PbSn3O8 (P2/m)
functional: r²SCAN
volume: 13 Å³/atom